| Crystal | Space group | Case | Theory | Remark | ²⁹Si A-tensor principal component of least magnitude [MHz] | ²⁹Si principal hyperfine coupling constant (intermediate in magnitude) [MHz] | Largest-magnitude principal value of the ²⁹Si hyperfine tensor [MHz] |
|---|---|---|---|---|---|---|---|
| β-Si3N4 | - | C–Si defect pair (C_N–Si_N), charge -1, spin 1/2, on the N site with 3 Si at a mean 1.73 Å and the N site with 3 Si at a mean 1.73 Å, about C1 symmetry, nucleus: Si with 4 N at 1.69 to 1.74 Å, 3.05 Å from the atom with the most spin | HSE06 | this charge is never the stable one; the isotropic part lacks core polarization | -48.2 | -48.4 | -55.2 |
| Si | - | Mg interstitial, charge +1, spin 1/2, about Td symmetry, nucleus: Si with 4 Si at 2.36 to 2.43 Å and 1 Mg at 2.78 Å, 2.78 Å from the atom with the most spin, mean of 6 alike | HSE06 | probably depends on the cell's size; sensitive to the k-mesh; rough, as it's sensitive to the k-mesh; the isotropic part lacks core polarization | -14.2 | -14.8 | -15.2 |
| 4H-SiC | No. 186 | C–Ti defect pair (C_Si–Ti_Si), 4H polytype, charge -1, spin 1/2, on the quasi-cubic site of Si and the quasi-cubic site of Si, about C1 symmetry, nucleus: Si with 4 C at 1.83 to 1.90 Å, 3.15 Å from the atom with the most spin | HSE06 | rough, as it's sensitive to the k-mesh; the isotropic part lacks core polarization | -28.8 | -29.3 | -32.2 |
| corundum (Al2O3) | - | Mg–Si defect pair (Mg_Al–Si_Al), charge -1, spin 1/2, about C1 symmetry, nucleus: Si with 3 O at 1.69 to 1.74 Å, part of the defect and with the most spin | HSE06 | this charge is never the stable one; the isotropic part lacks core polarization | -2445 | -2446 | -2591 |
| α-quartz SiO2 | - | C–Na defect pair (C_O–Na_i), charge 0, spin 1/2, about C1 symmetry, nucleus: Si with 3 O at 1.60 to 1.65 Å and 1 C at 1.85 Å, part of the defect, 1.85 Å from the atom with the most spin | HSE06 | the isotropic part lacks core polarization | 40.0 | 43.0 | 44.7 |
| HfZrO4 | No. 7 | Si–Si defect pair (Si_Hf–Si_Hf), polar orthorhombic phase, Hf and Zr in alternate (001) planes, charge +1, spin 1/2, about C1 symmetry, nucleus: Si with 4 O at 1.64 to 1.67 Å, part of the defect, 2.88 Å from the atom with the most spin | HSE06 | a lower, rearranged state exists; the isotropic part lacks core polarization | 1.85 | 2.81 | 3.09 |